DFT results

1. MgO (magnesia) [Fm-3m], Li-for-Mg substitution neighboring a H interstitial defect, charge -1, spin 1/2, about C3v symmetry, nucleus: Li with 1 H at 1.69 Å and 3 O at 2.00 Å, part of the defect, 1.69 Å from the atom with the most spin: HSE06 (remark: this charge is never the stable one) ⁷Li Fermi contact coupling A_iso 19.7 MHz, anisotropic ⁷Li hyperfine constant b (A∥ = a + 2b) 4.13 MHz, CQ(⁷Li) -0.04 MHz, Voronoi spin population of the atom 0.012 electrons, s-orbital spin population in the atom's PAW sphere 0.002 electrons, p contribution to the site's PAW-sphere spin magnetisation 0.004 electrons
2. diamond cubic elemental silicon [Fd-3m], substitutional Zn atom neighboring a Li interstitial defect, charge 0, spin 1/2, about C1 symmetry, nucleus: Li with 1 Zn at 2.38 Å and 9 Si at 2.49 to 2.84 Å, part of the defect, 2.68 Å from the atom with the most spin: PBEsol on HSE06 geometries (remark: probably depends on the cell's size) ⁷Li Fermi contact coupling A_iso -0.79 MHz, anisotropic ⁷Li hyperfine constant b (A∥ = a + 2b) -0.31 MHz, CQ(⁷Li) 0.06 MHz, Voronoi spin population of the atom 0.011 electrons
3. InGaZnO4 (indium gallium zinc oxide) [P2/m], Li-for-Zn substitution neighboring a Zn antisite on the Ga site, Ga and Zn ordered in rows, charge -1, spin 1/2, about C1 symmetry, nucleus: Li with 4 O at 1.95 to 1.99 Å, part of the defect, 1.95 Å from the atom with the most spin: DD-PBE0 on HSE06 geometries ⁷Li Fermi contact coupling A_iso -3.57 MHz, anisotropic ⁷Li hyperfine constant b (A∥ = a + 2b) 2.95 MHz, CQ(⁷Li) -0.07 MHz, Voronoi spin population of the atom -0.005 electrons
4. α-quartz silicon dioxide, C-for-Si substitution neighboring a Li interstitial defect, charge 0, spin 1/2, about C1 symmetry, nucleus: Li with 4 O at 1.70 to 2.26 Å, part of the defect, 2.87 Å from the atom with the most spin: PBEsol on HSE06 geometries ⁷Li Fermi contact coupling A_iso 8.71 MHz, anisotropic ⁷Li hyperfine constant b (A∥ = a + 2b) 1.06 MHz, CQ(⁷Li) 0.28 MHz, Voronoi spin population of the atom 0.012 electrons
5. wurtzite AlN [P63mc], Li on Al's site next to Sc on Al's site, charge 0, spin 1, about Cs symmetry, nucleus: Li with 4 N at 1.91 to 2.16 Å, part of the defect, 2.15 Å from the atom with the most spin: DD-PBE0 on HSE06 geometries ⁷Li Fermi contact coupling A_iso -4.52 MHz, anisotropic ⁷Li hyperfine constant b (A∥ = a + 2b) -1.57 MHz, CQ(⁷Li) 0.33 MHz, Voronoi spin population of the atom 0.067 electrons
6. monoclinic gallia, Li-for-Ga substitution neighboring a N-for-O substitution, charge +2, spin 1/2, on the Ga site with 4 O at a mean 1.84 Å and the O site with 3 Ga at a mean 1.87 Å, about C1 symmetry, nucleus: Li with 4 O at 1.73 to 2.12 Å, 1 N at 2.15 Å and 1 Ga at 2.42 Å, part of the defect, 2.15 Å from the atom with the most spin: r2SCAN on HSE06 geometries ⁷Li Fermi contact coupling A_iso -6.76 MHz, anisotropic ⁷Li hyperfine constant b (A∥ = a + 2b) 2.24 MHz, CQ(⁷Li) 0.23 MHz, Voronoi spin population of the atom 0.018 electrons